{"compound": "reduced-density amorphous InGaZnO4 (ρ = 4.75 g cm⁻³)", "system": "O atom (neighbours In at 2.07 Å (which has 5 O), Zn at 2.13 Å (5 O), In at 2.22 Å (5 O), In at 2.27 Å (5 O)), defect-free, quenched sample 1, 1 eV broadening, energy scale calibrated to ZnO's measured peak", "method": "r2SCAN with half a core hole", "remark": "not checked against measurements; a learned potential made the glass", "oxygen K-edge photoabsorption cross section at peak 1 of 4 [Mb]": 1.04, "O K-edge XAS intensity at the top of peak 2 of 4 (as a cross section) [Mb]": 1.04, "peak absorption cross section σ_peak at the oxygen K edge (3rd peak out of 4) [Mb]": 0.52, "photoabsorption cross-section σ at O K-edge peak 4 of 4 [Mb]": 0.50}
{"compound": "(101) face of alpha-cristobalite SiO2 carrying 4.9 hydroxyls per square nanometre as single silanols", "system": "C atom (in C6H6N; bonded to N and 2 C) of the adsorbed product of the step OH* + aniline → NHPh* + H2O, coverage 0.61 per nm²", "method": "r2SCAN ΔSCF on r2SCAN+rVV10 geometries", "remark": "not checked against measurements; the product may have lower forms", "binding-energy shift ΔEb of the C 1s photoemission peak from that of C bound to N and 2 C in gaseous benzenamine [eV]": 0.08, "initial-state part of the C 1s shift (relative to C bonded to N and 2 C in gaseous aniline) [eV]": 0.87, "final-state (screening) part of the C 1s shift (relative to C bonded to N and 2 C in gaseous aniline) [eV]": -0.79}